Simulation summary

| formula | symmetry | functional | result |
|---|---|---|---|
| NiS$_3$O$_9$ | Cc | r2SCAN+U and HSE06 | elastic constant (C44) 17.0 GPa; elastic constant (C55) 23.1 GPa; elastic constant (C66) 7.0 GPa; elastic constant (C15) -1.6 GPa; elastic constant (C25) -3.2 GPa; elastic constant (C35) 6.7 GPa |
| CoIn2SnO6 | R3 | r2SCAN+U and HSE06 | elastic constant (C15) -3.0 GPa |